Simulation summary

According to r2SCAN, Zr4Al3C6 (P63/mmc) (at 2.5 GPa) has an a of 3.336 angstrom, a lattice parameter c of 32.90 angstrom, a crystal density of 5.426 g/cm3, a mean nearest-neighbor separation of 2.161 angstrom, a minimum first-shell coordination distance d_min of C of 1.926 angstrom and a first-shell C bond distance (max.) of 2.391 angstrom. According to PBEsol, SrSc2TiO6 (No. 123) has an a of 3.916 angstrom, a lattice parameter c of 8.089 angstrom, a crystal density of 4.303 g/cm3 and a mean nearest-neighbor separation of 2.121 angstrom. At the PBE level, Hf4ZrC4O (R3m) (+0.8% uniaxial strain along [1-100]) shows an a of 3.311 angstrom, a lattice parameter c of 40.07 angstrom, a crystal density of 11.44 g/cm3, a mean nearest-neighbor separation of 2.283 angstrom, a minimum first-shell coordination distance d_min of Hf of 2.231 angstrom and a first-shell Hf bond distance (max.) of 2.399 angstrom. At the PBEsol level, Ag5InAsO6 (No. 149) shows an a of 5.565 angstrom, a lattice parameter c of 6.383 angstrom, a crystal density of 8.002 g/cm3 and a mean nearest-neighbor separation of 2.052 angstrom.